DFT results

[r2SCAN] rubidium sodium telluride RbNaTe (P4/nmm): ΔEf = -1.2 eV atom⁻¹
[r2SCAN] YSi₂TaO₈ (I4̄m2): ΔEf = -3.2 eV atom⁻¹
[PET-OMat-S (machine-learned potential)] Ti-Ta compound TiTa (Imma): ΔEf = 0.1 eV atom⁻¹
[MS1] SnAgCuBeTe₄ (I4̄): ΔEf = -0.2 eV atom⁻¹
[LDA] SnGe₃SeTe₃ (Pm): ΔEf = -0.1 eV atom⁻¹
[r2SCAN+SOC] Zn-Sn-Bi compound ZnSnBi₂ (R3m): ΔEf = 0.1 eV atom⁻¹
[r2SCAN] zirconium tungsten tin selenide ZrWSn₂Se₈ (C2/m): ΔEf = -0.6 eV atom⁻¹
[SevenNet-l3i5 (machine-learned potential)] SnZrTiWS₈ (P1̄): ΔEf = -0.9 eV atom⁻¹